Simulation summary

We ran r2SCAN+U on Mn3Fe2W(PO4)6 (P1, triclinic) and found that its total spin moment M_spin with spin–orbit coupling (SOC) is 13.00 μB per formula unit.
When NiPa2O6 (Pnnm, orthorhombic) is calculated with r2SCAN+U, the mean atomic spin moment of nickel including its induced spin density is 2 μB.